Calculations on intermetallic La5Ag4Zn (P4/mmm, No. 123) with r2SCAN yield a ρ × λ (worst axis) of 22.8 ×10⁻¹⁶ Ω m².
With HSE06, we obtain for sodium manganese iron sulfide (NaMnFeS3) (P2_1/m, No. 11) a calculated electronic band gap of 0.00 eV.
With r2SCAN+U+rVV10, we obtain for potassium lithium iron bromide (KLiFeBr4) (I-4, No. 82) an average Bader volume of K of 22.4 Å^3, an average Bader volume of Li of 3.8 Å^3, an average Bader volume of Fe of 15.2 Å^3 and an average Bader volume of Br of 42.9 Å^3.
Calculations on sodium lithium iridium chloride (NaLiIrCl6) (P-31c, No. 163) with r2SCAN yield a 5d orbital population per Ir atom (occupied states) of 7.1, an occupied Ir 5d band center relative to the Fermi level of -3.07 eV, a 3p orbital population per Cl atom (occupied states) of 5.4 and an occupied Cl 3p band center relative to the Fermi level of -2.62 eV.
With r2SCAN, we obtain for strontium titanium fluoride (SrTi2F10) (C2/c, No. 15) a heat of formation of -3.79 eV per atom.
Calculations on NiPtCuGa (Pmmm) with r2SCAN yield a N(EF) with SOC of 0.29 per eV per atom.
With r2SCAN, we obtain for WTeS (F-43m, No. 216) a saturation magnetisation μ_0M_s of 0.058 T and a P(EF) of 25 %.
Calculations on intermetallic Nb14RhSn (Cmmm, No. 65) with r2SCAN yield a 4d orbital population per Nb atom (occupied states) of 4.2, an occupied Nb 4d band center relative to the Fermi level of -1.80 eV, a 4d orbital population per Rh atom (occupied states) of 8.2, an occupied Rh 4d band center relative to the Fermi level of -3.03 eV, a 5s orbital population per Sn atom (occupied states) of 1.2 and an occupied Sn 5s band center relative to the Fermi level of -8.53 eV.
With r2SCAN, we obtain for intermetallic Mg2Au8Sn (Immm, No. 71) an absorptive part ε2 of the interband dielectric function averaged from 800 to 2500 nm of 55.
With r2SCAN, we obtain for zirconium copper silicide (Zr3Cu2Si4) (C2/m, No. 12) an absorptive part of the interband relative permittivity at 0.5 eV of 71, an absorptive part of the interband relative permittivity at 0.75 eV of 47, an absorptive part of the interband relative permittivity at 1 eV of 37, an absorptive part of the interband relative permittivity at 1.25 eV of 28, an absorptive part of the interband relative permittivity at 1.5 eV of 23 and an absorptive part of the interband relative permittivity at 2 eV of 21.
With r2SCAN, we obtain for NaBiCu2F8 (I422) a hull distance of 0.0 meV per atom, an atomisation energy per atom of 3.82 eV per atom, a density of 5.52 g/cm3 and a formation energy with SOC of -2.257 eV per atom.
Calculations on intermetallic TiTa2W2Mo4 (C2/m, No. 12) with r2SCAN yield an elastic modulus c44 of 76.9 GPa, an elastic modulus c55 of 131 GPa, an elastic modulus c66 of 94.7 GPa, an elastic modulus c15 of -5.0 GPa, an elastic modulus c25 of 3.8 GPa and an elastic modulus c35 of -9.5 GPa.